Calculated properties

Co$_{4}$AsP$_{3}$ in Pm by r2SCAN => maximum local magnetic moment 0.36 μB, J$_{s}$ 0.15 T, absolute DOS spin polarization at E$_{F}$ 50 %, energy change from FM to the most stable non-FM ordering 11 meV per magnetic atom
CrIBr2 in P-1 by r2SCAN+rVV10 => maximum local magnetic moment 2.89 μB, J$_{s}$ 0.30 T, energy change from FM to the most stable non-FM ordering 1 meV per magnetic atom
GaFeCuO$_{4}$ in C2/c by r2SCAN => maximum local magnetic moment 3.88 μB, J$_{s}$ 0.00 T, energy change from FM to the most stable non-FM ordering -2.7 meV per magnetic atom
CrSbO4 in I41md by r2SCAN+rVV10 => maximum local magnetic moment 2.37 μB, J$_{s}$ 0.00 T, energy change from FM to the most stable non-FM ordering -15 meV per magnetic atom
IrSc$_{4}$B$_{2}$As in I4/mcm by r2SCAN => maximum local magnetic moment 0.04 μB, J$_{s}$ 0.04 T, absolute DOS spin polarization at E$_{F}$ 5 %
spinel CdCr2O4 in Fd-3m by PBE => maximum local magnetic moment 2.38 μB, J$_{s}$ 0.00 T, energy change from FM to the most stable non-FM ordering -14 meV per magnetic atom
CoB$_{2}$O$_{4}$ in C2/c by r2SCAN+U => maximum local magnetic moment 2.62 μB, J$_{s}$ 0.00 T, energy change from FM to the most stable non-FM ordering -5.5 meV per magnetic atom
Y2Mn7O10 in C2/m by r2SCAN+U => maximum local magnetic moment 4.23 μB, J$_{s}$ 0.00 T, energy change from FM to the most stable non-FM ordering -60 meV per magnetic atom
FeRuO4 in P21/c by HSE06 => maximum local magnetic moment 3.95 μB, J$_{s}$ 0.00 T
Fe$_{3}$Mn$_{3}$Bi$_{5}$O$_{18}$ in P1 by r2SCAN+U => maximum local magnetic moment 3.91 μB, J$_{s}$ 0.00 T, energy change from FM to the most stable non-FM ordering -1 meV per magnetic atom
SnZnEu in Pnma by r2SCAN => maximum local magnetic moment 6.86 μB, J$_{s}$ 1.10 T, absolute DOS spin polarization at E$_{F}$ 68 %, energy change from FM to the most stable non-FM ordering 14 meV per magnetic atom
Ru$_{3}$Pu$_{5}$ in I4/mcm by PBE => maximum local magnetic moment 4.77 μB, J$_{s}$ 1.72 T, absolute DOS spin polarization at E$_{F}$ 80 %, energy change from FM to the most stable non-FM ordering 35 meV per magnetic atom